Computed values

Q: What does ωB97M-V//ωB97X-D3(BJ) give for the gas-phase dissociation SnH(NMe2) → Sn(NMe2) + H (remark: not checked against measurements)?
A: The bond dissociation energy at 0 K is 2.72 eV.

Q: What does HSE06//r²SCAN+rVV10 give for the reaction OH(surface) + HF(g) → F(surface) + H2O(g) on hydroxylated m-HfO₂ (001) surface, bridging OH density 7.6 nm⁻², following replacement of 7.6 OH nm⁻² by F (1.05 nm² slab cell) (remark: not checked against measurements)?
A: The mean reaction energy (from zero up to this coverage) is -0.40 eV and the mean reaction energy (from 5.7 per nm² up to this coverage) is -0.39 eV.